Computed values

r2SCAN ΔSCF on r2SCAN+rVV10 geometries run on H-terminated Si(100)-(2×1) (one H per dimer atom), surface Si atom (bonded to 3 Si, and to V of the adsorbate; 0.1 Å above the adsorbate-free surface's top heavy atom) beside the adsorbed product of the step Si-H* + V(NMe2)4 → Si-V(NMe2)3* + HNMe2, adsorption density 0.85 nm⁻² (remark: its lab check passed, but had no case like this; the product may have lower forms) finished: Si 2p3/2 core-level binding energy (CLBE, from the surface's pre-adsorption vacuum level, aligned to one measured peak) = 103.47 eV, XPS chemical shift of Si 2p3/2 from the substrate component = -0.38 eV, Si 2p3/2 core-level shift excluding final-state screening, relative to the same line of the substrate = -0.40 eV, final-state (screening) contribution to the Si 2p3/2 binding energy shift from the substrate line = 0.02 eV
PBEsol ΔSCF on r2SCAN+rVV10 geometries run on Cl/Si₀.₅Ge₀.₅(100)-(2×1) with two Cl per dimer, one on each atom, surface Si atom (bonded to Si and 2 Ge, and to O of the adsorbate; 2.1 Å below the adsorbate-free surface's top heavy atom) beside reacted MoO2Cl2 (turned into Cl3MoO2 (with Cl from the slab, on Si)), adsorption density 0.82 nm⁻² (remark: its lab check passed, but had no case like this; one random arrangement of the alloy; other products may be lower) finished: Si 2p3/2 core-level binding energy (CLBE, from the surface's pre-adsorption vacuum level, aligned to one measured peak) = 106.01 eV, XPS chemical shift of Si 2p3/2 from the substrate component = 0.64 eV